Computed values

With r2SCAN meta-GGA, we obtain for the fcc Cu(111) / Lu-terminated C15 Al2Lu(111) junction (listed bottom to top, common cell with 13:3 surface unit cells, peak strain 1.7%, successive crystals' close-packed directions rotated 16°) (remark: this method missed its lab check; an idealized interface; it has moments that may be an artifact) a work of adhesion between bottom Cu and top Al₂Lu of 2.79 J m-2.
Calculations on the Ir(111)/NiSi(010) interface (fcc/MnP structure) (listed bottom to top, common cell with 13:3 surface unit cells, peak strain 2.6%, successive crystals' close-packed directions rotated 3°) with DFT (PBEsol) (remark: the same calculation in r2SCAN missed its lab check; an idealized interface) yield a work of adhesion between bottom Ir and top NiSi of 4.45 J m-2.
With r2SCAN meta-GGA, we obtain for the rock-salt TaC(001) / bcc W(110) junction (listed bottom to top, common cell with 5:7 surface unit cells, peak strain 0.3%, successive crystals' close-packed directions rotated 9°) (remark: this method missed its lab check; an idealized interface) an interfacial work of adhesion between the TaC underlayer and the W overlayer of 3.44 J m-2.
With r2SCAN meta-GGA, we obtain for the N-terminated rock-salt TiN(111) / C11b MoSi2(110) junction (listed bottom to top, common cell with 7:3 surface unit cells, peak strain 0.6%, successive crystals' close-packed directions rotated 19°) (remark: this method missed its lab check; an idealized interface) a work of adhesion (WoA) at the bottom TiN/top MoSi₂ interface of 2.42 J m-2.
Calculations on the fcc Cu(111) / Pd3Si-terminated Fe2P-type Pd2Si(0001) junction (listed bottom to top, common cell with 7:1 surface unit cells, peak strain 1.7%, successive crystals' close-packed directions rotated 10°) with r2SCAN meta-GGA (remark: this method missed its lab check; an idealized interface) yield a work of adhesion between bottom Cu and top Pd₂Si of 2.41 J m-2.
Calculations on the fcc Cu(111) / C54 TiSi2(001) junction (bottom layer first, surface-cell ratio 13:4, at most 2.4% strain, each crystal's close-packed direction rotated by 15° relative to that of the one below, lattice parameters ordered a < b < c) with r2SCAN meta-GGA (remark: this method missed its lab check; an idealized interface) yield a work of adhesion between bottom Cu and top TiSi₂ of 2.52 J m-2.
With DFT (PBEsol), we obtain for the coincidence interface of W(110) with Al-terminated α-Al2O3(0001) (matched at 11:4 surface cells, rotated by 7.1°, Al2O3 strained by 3% and -3.4%) (remark: the same calculation in r2SCAN missed its lab check; an idealized interface; the partner is strained, as a thick film wouldn't be) a W_adh of 1.59 J m-2 and an interfacial work of separation, each face keeping its own interfacial atoms of 2.47 J m-2.
Calculations on the C40 NbSi2(0001) / 4 atomic planes of hcp Ru(0001) / C40 NbSi2(0001) junction (listed from the bottom up, matched at 1:3:1 surface cells, strained by up to 1.6%, close-packed rows parallel) with RPBE (remark: the same calculation in r2SCAN missed its lab check; an idealized interface) yield a work of adhesion W_ad between the Ru layer and the top NbSi₂ layer of 4.30 J m-2.
With RPBE, we obtain for the bcc Nb(110)–hcp Ru(0001) contact (listed bottom to top, common cell with 9:11 surface unit cells, peak strain 0.1%, successive crystals' close-packed directions rotated 5°) (remark: the same calculation in r2SCAN missed its lab check; an idealized interface) a W_ad (Ru on Nb) of 4.17 J m-2.
Calculations on the CsCl-type NiAl(110) / 4 atomic planes of hcp Ru(0001) / CsCl-type NiAl(110) junction (bottom → top, 7:13:7 surface cells, ε_max = 1.4%, close-packed rows ∥) with r2SCAN meta-GGA (remark: this method missed its lab check; an idealized interface) yield a work of adhesion W_ad between the Ru layer and the top NiAl layer of 4.08 J m-2.
With r2SCAN meta-GGA, we obtain for the fcc Cu(111) / Sc-terminated C15 Al2Sc(111) junction (bottom layer first, 4 lower to 1 upper surface cells, strain at most 2.8%, close-packed rows parallel) (remark: this method missed its lab check; an idealized interface) a work of adhesion between bottom Cu and top Al₂Sc of 2.98 J m-2.
With RPBE, we obtain for 4 atomic planes of cubic (rock-salt) ZrN(001) sandwiched between two fcc Cu(111) electrodes (bottom layer first, surface-cell ratio 15:8:15, strain ≤ 1.7%, close-packed directions parallel, both leads aligned) (remark: the same calculation in r2SCAN missed its lab check; an idealized interface) an interfacial adhesion energy of the top Cu on ZrN of 1.00 J m-2.
With r2SCAN meta-GGA, we obtain for the hcp Ru(0001) / 3 atomic planes of Ta-terminated WC-type TaN(0001) / hcp Ru(0001) junction (stacking sequence from the bottom, 16:13:16 surface-cell match, coherency strain at most 1.4%, relative azimuthal rotation of close-packed rows between neighbours 14° then 14°) (remark: this method missed its lab check; an idealized interface; a layer is distorted or partly rebuilt; a lower structure may exist) an interfacial adhesion energy of the top Ru on TaN of 5.76 J m-2.
With r2SCAN+rVV10, we obtain for the coincidence interface of Mo(110) with bcc Ta(110) (9:8 surface unit cells, twist angle 19.5°, in-plane strain in Ta of 1.1% and 1.1%) (remark: the same calculation in r2SCAN missed its lab check; an idealized interface; a lower structure may exist; an atom of the conductor has entered the other material) a W_adh of 5.64 J m-2 and an interfacial work of separation, each face keeping its own interfacial atoms of 5.94 J m-2.
Calculations on the fcc Cu (bottom) / fcc Rh (top) interface on (110) planes (listed bottom to top, common cell with 9:8 surface unit cells, peak strain 0.1%, successive crystals' close-packed directions rotated 19°) with r2SCAN meta-GGA (remark: this method missed its lab check; an idealized interface; it has moments that may be an artifact) yield a W_ad (Rh on Cu) of 3.18 J m-2.
With DFT (PBEsol), we obtain for the hcp Ru(0001) / 12 atomic planes of O-terminated rutile RuO2(100) / hcp Ru(0001) junction (bottom → top, 12:5:12 surface cells, ε_max = 3%, close-packed rows ∥) (remark: the same calculation in r2SCAN missed its lab check; an idealized interface; a layer is distorted or partly rebuilt; a lower structure may exist) an interfacial adhesion energy of the top Ru on RuO₂ of 2.51 J m-2.
Calculations on the C11b MoSi2(110) / CsCl-type IrAl(110) junction (listed bottom to top, common cell with 8:11 surface unit cells, peak strain 2%, successive crystals' close-packed directions rotated 13°) with RPBE (remark: the same calculation in r2SCAN missed its lab check; an idealized interface) yield a work of adhesion (WoA) at the bottom MoSi₂/top IrAl interface of 2.44 J m-2.
With RPBE, we obtain for the hcp Ru(0001) / Ti-terminated C49 TiSi2(010) junction (listed from the bottom up, matched at 12:6 surface cells, strained by up to 1.8%, each crystal's close-packed rows turned from the last one's by 14°) (remark: the same calculation in r2SCAN missed its lab check; an idealized interface) a work of adhesion between bottom Ru and top TiSi₂ of 3.35 J m-2.
With DFT (PBEsol), we obtain for the bcc Mo(110) / 4 atomic planes of rock-salt TiC(001) / bcc Mo(110) junction (listed from the bottom up, matched at 7:5:7 surface cells, strained by up to 2%, each crystal's close-packed rows turned from the last one's by 9° then 9°) (remark: the same calculation in r2SCAN missed its lab check; an idealized interface) an interfacial adhesion energy of the top Mo on TiC of 3.87 J m-2.
With r2SCAN meta-GGA, we obtain for the (110) bcc W/(0001) C40 TaSi₂ stack (listed bottom to top, common cell with 11:4 surface unit cells, peak strain 1.9%, successive crystals' close-packed directions rotated 11°) (remark: this method missed its lab check; an idealized interface) a work of adhesion between bottom W and top TaSi₂ of 4.64 J m-2.
With r2SCAN meta-GGA, we obtain for the hcp Ru(0001) / Mo-terminated A15 Mo3Si(001) junction (listed bottom to top, common cell with 15:4 surface unit cells, peak strain 1.1%, successive crystals' close-packed directions rotated 14°) (remark: this method missed its lab check; an idealized interface) a work of adhesion between bottom Ru and top Mo₃Si of 5.04 J m-2.
Calculations on the bcc Mo(110) / C54 TiSi2(001) junction (bottom layer first, surface-cell ratio 11:4, at most 2% strain, each crystal's close-packed direction rotated by 12° relative to that of the one below, lattice parameters ordered a < b < c) with RPBE (remark: the same calculation in r2SCAN missed its lab check; an idealized interface) yield a work of adhesion between bottom Mo and top TiSi₂ of 3.53 J m-2.
With DFT (PBEsol), we obtain for the hcp Ru(0001) / 3 atomic planes of N-terminated rock-salt TiN(111) / fcc Rh(111) junction (stacking sequence from the bottom, 9:7:9 surface-cell match, coherency strain at most 1.4%, relative azimuthal rotation of close-packed rows between neighbours 19° then 19°) (remark: the same calculation in r2SCAN missed its lab check; an idealized interface) an adhesion work at the interface of the bottom Ru with TiN of 3.59 J m-2 and an interfacial adhesion energy of the top Rh on TiN of 2.30 J m-2.
With DFT (PBEsol), we obtain for the structure consisting of two bcc W(110) leads separated by 2 monolayers of bcc Ta(110) (lowest layer listed first, strain within 2.7%, close-packed rows parallel) (remark: the same calculation in r2SCAN missed its lab check; an idealized interface) a W_ad of the Ta/upper W interface of 6.58 J m-2.